First-principles data

We ran HSE06 hybrid DFT on a tantalum atom occupying a hafnium lattice site adjacent to an yttrium atom occupying a hafnium lattice site (TaHf–YHf) in HfZrO$_{4}$ (HZO) (Pc) (atomically ordered alloy, global-minimum geometry for each charge state q) (remark: not checked against measurements) and found that its change in formation energy at a hydrostatic volume change of -1.5% (charge 0) is 66 meV, its change in formation energy at a hydrostatic volume change of +1.5% (charge 0) is -69 meV, its change in formation energy at -2% biaxial strain in the (001) plane (charge 0) is 110 meV, its change in formation energy at +2% biaxial strain in the (001) plane (charge 0) is -139 meV, its change in formation energy at -1% strain under uniaxial stress along [100] (charge 0) is 19 meV and its change in formation energy at +1% strain under uniaxial stress along [100] (charge 0) is -22 meV.

When Nb on Zr's site next to Si on Zr's site in monoclinic ZrO2 (P21/c) (charge 0, spin 1/2, about C1 symmetry, nucleus: Zr with 7 O at 2.03 to 2.31 Å, 3.94 Å from the atom with the most spin) is calculated with PBEsol on HSE06 geometries (remark: not checked against measurements), the quadrupole coupling eQVzz/h of ⁹¹Zr is 31.0 MHz.

We ran HSE06 hybrid DFT on a manganese atom occupying a silicon lattice site (MnSi) in zinc-blende SiGe (ordered alloy, paramagnetic S = 3/2 centre, net charge 0, ~C3v) (remark: may be spin-contaminated; sensitive to the k-mesh) and found that its net spin on all the Ge atoms is -0.98 electrons, its net spin on all the Mn atoms is 4.32 electrons and its net spin on all the Si atoms is -0.34 electrons.

We ran HSE06 on r2SCAN geometries on an O atom (bonded to 3 In and 1 Zn at 1.90 to 2.52 Å) in amorphous In-Ga-Zn oxide (In:Ga:Zn = 1:1:2) (defect-free, quenched sample 8) (remark: such values missed their lab check; a learned potential made the glass) and found that its quadrupole coupling C_Q of ¹⁷O is -2.27 MHz.

When an extra Mo atom in hydrogenated amorphous silicon carbonitride (SiCN:H) with 21% H (mean over cells' lowest sites) is calculated with HSE06 on r2SCAN geometries (remark: not checked against measurements; the glass is a bond-switching model; the guest binds to a flaw of the glass in some cells; inside a band), the transition level above valence band (+4/+3) is -0.62 eV.

We ran PBEsol on HSE06 geometries on a vanadium atom occupying a zinc lattice site in zincite (zinc(II) oxide) (charge +1, spin 1, about C3v symmetry, nucleus: Zn with 4 O at 1.95 to 2.02 Å, 3.27 Å from the atom with the most spin, mean of 6 alike) and found that its quadrupole coupling eQVzz/h of ⁶⁷Zn is 11.2 MHz and its net spin on the atom (in its Voronoi cell) is 0.005 electrons.

We ran r2SCAN meta-GGA on an O atom (bonded to 1 In and 2 Ga; 3.07 Å from the defect) at an O vacancy holding one H (charge +1; as H on metal; the missing O was bonded to 2 In and 2 Ga; nearest metals Ga at 2.1 Å, In at 2.2 Å, Ga at 2.4 Å, In at 2.9 Å and In at 3.4 Å) in amorphous In-Ga oxide (In:Ga = 1:1) (remark: such values missed their lab check; a learned potential made the glass; the structure isn't a minimum in HSE06) and found that its quadrupole coupling C_Q of ¹⁷O is 5.10 MHz and its field-gradient asymmetry η is 0.21.

We ran r2SCAN meta-GGA on a single interstitial Rh atom in a-TiO$_{2}$ (charge state +3, E$_{F}$ at midgap, averaged over the lowest-energy site of each cell) (remark: not checked against measurements; a learned potential made the glass) and found that its solution energy (against bulk Rh) is -0.59 eV and its solution energy (against a free Rh atom) is -6.00 eV.

When the vapor-phase ligand metathesis of AlH$_{2}$(CH$_{3}$) with SiH$_{4}$ giving AlH$_{3}$ and SiH$_{3}$CH$_{3}$ is calculated with ωB97M-V//ωB97X-D3(BJ) (remark: not checked against measurements), the reaction enthalpy at 298 K is 3.7 kJ/mol, the Gibbs energy of reaction at 100 °C and 1 bar is 8.1 kJ/mol, the Gibbs energy of reaction at 200 °C and 1 bar is 8.9 kJ/mol, the Gibbs energy of reaction at 300 °C and 1 bar is 9.6 kJ/mol and the Gibbs energy of reaction at 400 °C and 1 bar is 10.3 kJ/mol.

We ran r2SCAN meta-GGA on θ-CuAl$_{2}$ (211) twin boundary with Ag replacing Cu (1.36 solute atoms/nm²) (remark: may include another fault beside the boundary) and found that its shortest Ag-Cu distance is 2.47 Å, its shortest Ag-Al distance is 2.62 Å, its Bader charge of the Ag solute is -1.48 e and its expansion normal to the boundary, relative to the clean one is 0.08 Å.

When a zirconium atom occupying a silicon lattice site (ZrSi) in 3C-silicon carbide (charge-neutral) is calculated with r2SCAN + T-matrix (remark: not checked against measurements), the lowest resonant phonon-scattering frequency (sharp or broad, from the scattering phase shifts) is 4.8 THz.

We ran r2SCAN meta-GGA on the Σ5 (310)[001] symmetric tilt grain boundary in CsCl-type NiAl (uniaxial strain along the GB normal at 0 K with no lateral strain, 112-site bicrystal supercell, shortest dimension 5.7 Å, 13 Å between GBs, E$_{cut}$ = 450 eV, zero strain at the clean bicrystal length, positive in tension) and found that its normal stress (at 15.75% strain) is 21.2 GPa and its normal stress (at 21% strain) is 15.9 GPa.

We ran r2SCAN ΔSCF on an O atom (neighbours Ga at 1.82 Å (which has 4 O), Ga at 1.85 Å (4 O), Zn at 2.22 Å (5 O)) in a-InGaZnO (In:Ga:Zn = 1:4:1) (melt-quench model no. 5, without defects) (remark: not checked against measurements; a learned potential made the glass) and found that its core-level O 1s binding-energy shift (relative to its element's mean in the defect-free film) is 0.34 eV.

When CH$_{3}$CH$_{2}$I* dissociation to CH$_{2}$CH$_{2}$I* + H* on F/Rh(111) with 9.9 F atoms/nm² (lateral cell area: 1.01 nm²) is calculated with rev-vdW-DF2 (remark: the barrier may be too high, as the path starts above the reactants' lowest state), the C-H distance in the transition state (breaking bond) is 1.72 Å, the magnitude of the transition state's imaginary frequency (rigid slab) is 718 cm-1, the net Bader charge on the adsorbate in the transition state is 0.69 e and the zero-point correction to the forward barrier is -0.14 eV.

When a fluorine atom occupying an oxygen lattice site adjacent to hydrogen in an interstitial position (F$_{\mathrm{O}}$–H$_{\mathrm{i}}$) in hafnon (hafnium orthosilicate) (charge -1, spin 1/2, about C1 symmetry, nucleus: H with 1 Si at 1.47 Å, part of the defect, 2.63 Å from the atom with the most spin) is calculated with DD-PBE0 on HSE06 geometries (remark: this charge is never the stable one), the isotropic ¹H hyperfine coupling a is -15.3 MHz, the axial ¹H hyperfine coupling b (A∥ = a + 2b) is 8.11 MHz and the net spin on the atom (in its Voronoi cell) is 0.077 electrons.

When the band of the antisymmetric Mo-O stretch of O bonded to Mo (one mode per cell) at the reacting site after the step O-H* + MoO2Cl2 → O-MoO2Cl* + HCl on GaAs(110) fully covered with Ga–OH and As–H groups (one adsorbate per top-layer Ga or As) (A$_{cell}$ = 1.4 nm²) is calculated with GGA-PBEsol (remark: the product may have lower forms), the mean length of the stretching bonds is 1.709 Å.